With a dielectric-dependent hybrid + spin-orbit coupling, we obtain for the junction between β-Al₁.₂₅In₀.₅Ga₀.₂₅O₃ and β-Ga₂O₃, strained to β-Ga₂O₃ (010) a conduction band discontinuity ΔE_c (positive if higher in the second layer) of -0.429 eV, a theoretical band gap of the first layer of 5.59 eV and a theoretical band gap of the second layer of 5.04 eV. With r2SCAN+rVV10, we obtain for Co₂Si(001) grown on Ca₄Bi₂O(001) (remark: this method failed a lab check: work of separation) an interfacial work of separation of 1.51 J/m2. Calculations on MgTe(101̄0) grown on Si₂CN₄(100) with r2SCAN+rVV10 yield an interfacial work of separation of 0.621 J/m2, a closest atomic contact across the interface of 2.10 Å and a potential step due to the interface dipole of 1.40 eV. With r2SCAN+rVV10, we obtain for Ba₂BiSbO₆(011̄2) grown on NaBr(100) a closest atomic contact across the interface of 2.25 Å.